O6S2Sr4 (P1) was studied in r2SCAN, where its theoretical bandgap energy equals 3.05 eV. GeO2Si2 (P2221) (no spin) was studied in r2SCAN, where its theoretical bandgap energy equals 0.57 eV. Within r²SCAN+rVV10, In2MoRuSe6 (P1) is found to have a theoretical bandgap energy of 0.45 eV. Within HSE06, Ba3Gd3PtSr4Te12Y3 (R3) is found to have a theoretical bandgap energy of 0.27 eV. PbPo2Sn (R-3m) was studied in r²SCAN+rVV10, where its theoretical bandgap energy equals 0.10 eV. AsAuSi (R3m) was studied in r²SCAN+rVV10, where its theoretical bandgap energy equals 0.88 eV. P3N5 (Pnnm) was studied in HSE06, where its theoretical bandgap energy equals 3.44 eV. Measurements on P3N5 (amorphous) find an optical gap of 5.1 eV (film, approximate value). Within r²SCAN+rVV10, Ag4S3Zn (P21) is found to have a theoretical bandgap energy of 0.71 eV. Within r2SCAN, Ba5P3Zr2 (P21/c) is found to have a theoretical bandgap energy of 0.00 eV. Within r2SCAN, IrO3Ru (R32) (remark: without spin-orbit coupling) is found to have a theoretical bandgap energy of 0.11 eV. Within HSE06, AsCs3F7 (P4/mbm) is found to have a theoretical bandgap energy of 1.84 eV. Within r²SCAN+U, BaTi2O4 (Pmma) is found to have a theoretical bandgap energy of 1.31 eV. Within HSE06, K2O9Si3Ti (P63/m) is found to have a theoretical bandgap energy of 5.19 eV. ordered Cr2Se0.5S2.5 (Iba2) was studied in HSE06, where its theoretical bandgap energy equals 1.13 eV. Pb3Mg2O8 (C2/m) was studied in HSEsol, where its theoretical bandgap energy equals 1.15 eV. AlGeK (Pnma) was studied in HSEsol, where its theoretical bandgap energy equals 0.42 eV.